DFT results

## MgAl2Se4 (R-3m)
r2SCAN+rVV10 results
density: 4.41 g/cm³
cohesive energy: 3.93 eV/atom

## Sb-doped Cu (dilute limit, −1.5 GPa, 320 °C)
DFT-PBEsol results
remark: positive pressure is hydrostatic tension
solute-vacancy binding energy: 0.483 eV
exchange barrier: 0.459 eV

## CaScGa (I4/mmm), (001) surface
DFT-PBE results
surface energy: 0.43 J/m2

## A-type Tm2SiO5
DFT-r2SCAN results
remark: 4f levels left out
theoretical least direct gap: 5.72 eV

## NbRuB (Pmma), (100) surface
DFT-r2SCAN results
surface energy: 2.99 J/m2

## HfO2: monoclinic HfO2 with 1 N and 1 Si added, and 1 O removed, in charge state +2, structure f8df16
DFT-r2SCAN results
energy from the start: -0.27 eV

## Pt2In3 (P-3m1), compare: mixture
DFT (LDA) results
theoretical band gap in LDA: 0.00 eV

## Ag2BrCl (R-3m)
derived from our DFT code (HSE06), and from the study of doping limits (r2SCAN+rVV10, against HSE06's band edges) results
span between the two doping limits: 1.07 eV

## ScRb3As2 (Ibam)
r2SCAN+rVV10 results
net moment: 0.00 μB/atom

## CdP2H6I2 (C2/m)
r2SCAN+rVV10 results
density: 3.39 g/cm³
energy above competing phases: -23 meV/atom
cohesive energy: 2.54 eV/atom

## PdRb2S2 (Immm)
r2SCAN+rVV10 results
density: 4.39 g/cm³
energy above competing phases: -70 meV/atom
cohesive energy: 3.52 eV/atom

## CuScO2 with 10^20.4 calcium dopant atoms per cubic centimetre, synthesized at 950 °C with the anion share set to 0.6 and the copper share to 1
VASP (PBEsol with hybrid band edges) results
remark: in holes, at the solubility limit
log10 of the doping limit per cm³: 18.39

## B4TeSe3 (Pm)
HSE06+D3 results
net moment: 0.00 μB/atom

## W2NaRb3O8 (P-3m1)
DFT-r2SCAN results
volume: 18.5 Å³/atom

## TaTl3S4 (I-43m)
r2SCAN+rVV10 results
net moment: 0.00 μB/atom

## AlAc4Te3 (Pm-3m)
r2SCAN+rVV10 results
net moment: 0.00 μB/atom